First-principles data

* Ba2S3 [Cmc21]: DD-r²SCANH theoretical band gap 3.4 eV
* Mg3Cd2Se5 [R-3m]: MACE-MPA-0 (machine-learned potential) formation energy -0.9 eV/atom
* Ca₂BaSiO₅ [P-42m, No. 111]: HSE06+BSE refractive index at 589 nm with excitons 1.885
* FeK₂GeTe₄ [I-42m, No. 121], +0.5% [001] uniaxial strain: M06-SX magnetic moment 0.5 μB/atom
* K₂RbBr₃ [P-3m1, No. 164]: r²SCANh theoretical smallest direct gap 5.540 eV
* half-Heusler BiPtEr: HSE06 magnetic moment 1.0 μB/atom
* PdSnPt₂Se₈ [P-1, No. 2]: HSE06+D3(BJ) volume 20 Å³/atom
* ZnMg₃S₃Te [R3m, No. 160]: r²SCAN+rVV10 volume 24 Å³/atom